| crystal | system | method | remark | E_VBM(Γ) − E_vac (top side) [eV] | projected weight of the highest-energy valence band state on layer 1 from the bottom [%] | projected weight of the highest-energy valence band state on layer 2 from the bottom [%] | projected weight of the highest-energy valence band state on layer 3 from the bottom [%] | projected weight of the highest-energy valence band state on layer 4 from the bottom [%] | conduction band edge E_c at 0.60 of the Γ–K distance from the zone center, relative to the vacuum level on the upper side [eV] |
|---|---|---|---|---|---|---|---|---|---|
| a 4-layer stack of H-MoTe2 in AbA BcB CaC AcA stacking | sites lettered from the bottom, anions in capitals | HSE06 on r2SCAN+rVV10 geometries | not checked against measurements | -5.167 | 2 | 23 | 54 | 21 | -3.831 |